{"formula": "orthorhombic Ti2GeO6", "sg": "C222", "xc": "WC", "heat of formation [eV/atom]": -2.54}
{"formula": "orthorhombic CaCuOTe", "sg": "Cmcm", "xc": "MACE-MPA-0 (machine-learned potential)", "heat of formation [eV/atom]": -1.31}
{"formula": "orthorhombic Y2Mg3Ag5", "sg": "Amm2", "xc": "SCAN", "remark": "doubtful: it includes the strain energy of another functional's geometry", "heat of formation [eV/atom]": -0.15}
{"formula": "orthorhombic Ag6AlBi", "sg": "Pmm2", "xc": "DFT-LDA", "heat of formation [eV/atom]": 0.00}
{"formula": "rhombohedral InB6P2Sb5", "sg": "R3m", "xc": "DFT-LDA", "heat of formation [eV/atom]": 0.24}
{"formula": "trigonal Zr2WMo3N6", "sg": "P3m1", "xc": "r2SCAN meta-GGA", "heat of formation [eV/atom]": -0.78}
{"formula": "rhombohedral Y3Sc4N7", "sg": "R-3m", "case": "R-3m-type order, 14% pairs of dissimilar atoms", "xc": "GGA-PBEsol", "heat of formation [eV/atom]": -1.92}
{"formula": "InS", "sg": "C2/m", "xc": "r2SCAN+rVV10", "remark": "doubtful: it includes the strain energy of another functional's geometry", "heat of formation [eV/atom]": -0.74, "experimental value": "InS (Pnnm): formation enthalpy -33 kcal/mol (298 K)"}